DFT results

At the DFT (r2SCAN) level, TiPt2Cd in Pmma, orthorhombic (remark: the magnetic order is undecided) shows a maximum on-site magnetic moment of 0.38 Bohr magnetons, a spontaneous magnetization of 0.00 T, a modulus of the electron spin polarization P(E_F) of 0.00 % and a FM stabilisation energy against the most favourable competing order of -1 meV per magnetic atom.